Calculated properties

Cu3AsTe2Se2 [C2], +3% uniaxial strain along [001] by HSEsol+SOC → density of states N(E) averaged over approximately E<sub>F</sub> ± 0.2 eV 0.028 states/eV per atom, ΔE vs. the undeformed cell 3.095 meV/atom, uniaxial stress (tension positive) 1.445 GPa
1T-platinum ditelluride, sheared by +2.25% between the [1-100] and [11-20] axes by HSE06 → density of states N(E) averaged over approximately E<sub>F</sub> ± 0.2 eV 0.310 states/eV per atom, Fermi velocity averaged over the Fermi surface 5.410 10⁵ m/s, ΔE vs. the undeformed cell 2.249 meV/atom, shearing stress (τ) 1.271 GPa
Ge<sub>2</sub>C [#119], at the lattice parameters of Si<sub>2</sub>C by WC → density of states N(E) averaged over approximately E<sub>F</sub> ± 0.2 eV 0.105 states/eV per atom
SrPtGe<sub>3</sub> [#107], at the lattice parameters of SrNiGe<sub>3</sub> by vdW-DF3-opt2 → density of states N(E) averaged over approximately E<sub>F</sub> ± 0.2 eV 0.308 states/eV per atom
CrRh [Pmma], at 4 GPa by HSE06 → density of states N(E) averaged over approximately E<sub>F</sub> ± 0.2 eV 0.812 states/eV per atom, Fermi velocity averaged over the Fermi surface 4.447 10⁵ m/s
HgScAu<sub>2</sub>Si<sub>2</sub> [#187], +4.5% equibiaxial strain in (0001) by LDA → density of states N(E) averaged over approximately E<sub>F</sub> ± 0.2 eV 0.300 states/eV per atom, ΔE vs. the undeformed cell 39.75 meV/atom, average in-plane stress (tensile positive) 7.470 GPa
MnRh2Al3 [P4/mmm], +1.5% biaxial strain in the (001) plane by PBEsol+SOC → density of states N(E) averaged over approximately E<sub>F</sub> ± 0.2 eV 0.411 states/eV per atom, largest atomic spin magnetic moment 2.186 Bohr magnetons, maximum magnitude of the site-projected orbital moment 0.039 Bohr magnetons
BaSc2Y [P4/mmm] by r2SCAN+SOC → density of states N(E) averaged over approximately E<sub>F</sub> ± 0.2 eV 1.960 states/eV per atom, Fermi velocity averaged over the Fermi surface 1.827 10⁵ m/s
Ru2PtNi [Pmm2] by r2SCAN → density of states N(E) averaged over approximately E<sub>F</sub> ± 0.2 eV 0.996 states/eV per atom, Fermi velocity averaged over the Fermi surface 3.787 10⁵ m/s, directionally averaged bare plasma frequency 6.116 eV, bulk resistivity × MFP, directional mean 6.280 10⁻¹⁶ Ω m²
Pt<sub>5</sub>Cu [#65] by PBEsol → density of states N(E) averaged over approximately E<sub>F</sub> ± 0.2 eV 1.017 states/eV per atom, Voigt–Reuss–Hill shear modulus 88.64 GPa, VRH Young's modulus 239.7 GPa, ν<sub>VRH</sub> 0.352, isotropic aggregate V<sub>P</sub> 4.417 km/s, v<sub>t</sub> (polycrystal) 2.112 km/s
TaMoCoPt [#47] by WC → density of states N(E) averaged over approximately E<sub>F</sub> ± 0.2 eV 0.630 states/eV per atom, Fermi velocity averaged over the Fermi surface 4.806 10⁵ m/s
Co<sub>2</sub>Sn<sub>3</sub>Pb [#42], under an applied pressure of 8 GPa by r2SCAN → density of states N(E) averaged over approximately E<sub>F</sub> ± 0.2 eV 0.439 states/eV per atom
AuCu [Pm-3m] by PBEsol+SOC → density of states N(E) averaged over approximately E<sub>F</sub> ± 0.2 eV 0.295 states/eV per atom, Fermi velocity averaged over the Fermi surface 11.80 10⁵ m/s
NbIrAgPt [#47], at the lattice parameters of NbIrRhPt by PBEsol → density of states N(E) averaged over approximately E<sub>F</sub> ± 0.2 eV 1.064 states/eV per atom, Fermi velocity averaged over the Fermi surface 2.947 10⁵ m/s, directionally averaged bare plasma frequency 5.135 eV, bulk resistivity × MFP, directional mean 7.484 10⁻¹⁶ Ω m²
TaNb<sub>2</sub>Mo [#71], at the lattice parameters of HfNb<sub>2</sub>Mo by HSE06 → density of states N(E) averaged over approximately E<sub>F</sub> ± 0.2 eV 0.828 states/eV per atom, Fermi velocity averaged over the Fermi surface 5.151 10⁵ m/s
SnSi2 [Imma], -2.25% biaxial strain in the (001) plane by LDA → density of states N(E) averaged over approximately E<sub>F</sub> ± 0.2 eV 0.159 states/eV per atom
La<sub>2</sub>AsTe [#123], at the lattice parameters of La<sub>2</sub>AsSe by r2SCAN → density of states N(E) averaged over approximately E<sub>F</sub> ± 0.2 eV 0.363 states/eV per atom, Fermi velocity averaged over the Fermi surface 7.190 10⁵ m/s
SrAg<sub>2</sub>GaGe [#44], at the lattice parameters of SrZn<sub>2</sub>GaGe by HSE06 → density of states N(E) averaged over approximately E<sub>F</sub> ± 0.2 eV 0.310 states/eV per atom
TiNbGa<sub>2</sub> [#123] by AM05 → density of states N(E) averaged over approximately E<sub>F</sub> ± 0.2 eV 0.508 states/eV per atom, Fermi velocity averaged over the Fermi surface 4.980 10⁵ m/s
HfTiAu<sub>2</sub> [#99], under an applied pressure of 7.5 GPa by mBEEF → density of states N(E) averaged over approximately E<sub>F</sub> ± 0.2 eV 0.469 states/eV per atom, Fermi velocity averaged over the Fermi surface 4.716 10⁵ m/s
TiPd7 [I4/mmm], +2.4% biaxial strain in the (100) plane by r2SCAN → density of states N(E) averaged over approximately E<sub>F</sub> ± 0.2 eV 0.716 states/eV per atom, ΔE vs. the undeformed cell 8.324 meV/atom, average in-plane stress (tensile positive) 3.789 GPa
Pr2Ag2ZnHgGa4 [C222] by PBEsol → density of states N(E) averaged over approximately E<sub>F</sub> ± 0.2 eV 1.811 states/eV per atom, spin polarization near the Fermi level 75.83 %, largest atomic spin magnetic moment 2.014 Bohr magnetons
BaNiSn<sub>3</sub> [#107], -2% equibiaxial strain in (001) by HSE06 → density of states N(E) averaged over approximately E<sub>F</sub> ± 0.2 eV 0.289 states/eV per atom, ΔE vs. the undeformed cell 8.031 meV/atom, average in-plane stress (tensile positive) -2.661 GPa
CaPtAsN [#129] by BEEF-vdW → density of states N(E) averaged over approximately E<sub>F</sub> ± 0.2 eV 0.480 states/eV per atom